Simulation summary

Q: What does LDA give for the (0001) surface of 4H-Ag [P63/mmc] (11.7 Å film) (remark: doubtful: it includes the strain energy of another functional's geometry)?
A: The specific surface energy is 1.18 J/m2.
Experiment gives Ag (Fm-3m) a mean surface energy of 1.14 J/m² (crystal-vapor).

Q: What does PET-OMAD-S (machine-learned potential) give for a (11-20)-oriented surface of ordered Sc0.75In0.25N [R-3m, No. 166] (4.9 Å film)?
A: The specific surface energy is 2.69 J/m2.

Task: estimate the PBEsol result for the (001) surface of Hg2P3Cl [C2/c] (15.0 Å film).
Answer: specific surface energy 0.78 J/m2

Task: estimate the PBEsol result for a (1 1 0)-oriented surface of Na2ZnGeO4 [C2221, No. 20] (10.9 Å film).
Answer: specific surface energy 0.45 J/m2